[GGA-PBEsol] ordered In0.5Al0.5 (R-3m), under 4 GPa: relative volume change = -5.960 %
[GGA-PBE] LaTiO2S (P4/mmm), at 12 GPa: relative volume change = -7.557 %
[GGA-PBE] Pb3Se2Sn2Te3 (I4mm), under 4 GPa: relative volume change = -8.503 %
[GGA-PBE] Nb4Pd3P8 (P-4m2), at 9 GPa: relative volume change = -4.906 %
[GGA-PBEsol] HfMoO5 (I4mm), under 2.5 GPa: relative volume change = -1.879 %
[rev-vdW-DF2] CoO6RuSb2 (P4mm), under 2 GPa: relative volume change = -4.311 %
[PBE+D3(BJ)] ReSe4W (P-6m2), under 1 GPa: relative volume change = -2.248 %
[GGA-PBEsol] HfZrSe4 (P-4m2), at 2 GPa: relative volume change = -2.156 %
[DFT-LDA] CaMnSO2 (P4/mmm), at 2 GPa: relative volume change = -1.398 %
[GGA-PBEsol] TaVS5 (I4mm), at 2 GPa: relative volume change = -3.561 %
[r2SCAN+rVV10] BGaNP (P3m1), under 2 GPa: relative volume change = -3.944 %
[GGA-PBE] SnO2 (P3221), at 4 GPa: relative volume change = -18.80 %
[r²SCAN] CGe2Si2Sn (P3m1), under 5 GPa: relative volume change = -5.073 %
[r²SCAN] Zr3HfO8 (P4/mmm), at 6 GPa: relative volume change = -2.179 %
[GGA-PBEsol] GeMg2N4Si (I-4), under 2.5 GPa: relative volume change = -1.445 %
[GGA-PBEsol] ordered InP0.5Sb0.5 (R3m), under 3 GPa: relative volume change = -4.938 %
[r²SCAN] Al2C4Hf3Nb3 (P3m1), under 8 GPa: relative volume change = -3.870 %
[GGA-PBE] Fe4NbSc (P-6m2), under 7.5 GPa: relative volume change = -4.482 %
[GGA-PBEsol] La3Ti2N3O4 (I-4m2), at 4 GPa: relative volume change = -2.017 %
[PBE+D3(BJ)] HfS7SeSn3 (P3m1), under 1.5 GPa: relative volume change = -4.149 %
[GGA-PBEsol] Co2Cu7Fe3 (P-4m2), under 8 GPa: relative volume change = -3.899 %
[GGA-PBE] tetragonal CsO2 (I4/mmm), at 1.5 GPa: relative volume change = -6.797 %
[GGA-PBEsol] BiGeSbSe4 (I-4m2), under 2 GPa: relative volume change = -3.221 %
[GGA-PBEsol] FeMnO6Ti2 (R3), under 4.5 GPa: relative volume change = -2.362 %